O vacancy near the o-HfO2(100)/a-SiO2 interface, 1.8 Å into orthorhombic HfO2 from interface 1, site bonded to 3 Hf by HSE06 (remark: one site in one model; a metastable level; this method missed its lab check) → transition level above valence band of orthorhombic HfO2 (+1/0) 3.97 eV, transition level below conduction band of orthorhombic HfO2 (+1/0) 2.06 eV, transition level above valence band of amorphous SiO2 (+1/0) 4.53 eV, transition level below conduction band of amorphous SiO2 (+1/0) 2.94 eV, transition level above valence band of orthorhombic HfO2 (0/-1) 5.20 eV, transition level below conduction band of orthorhombic HfO2 (0/-1) 0.83 eV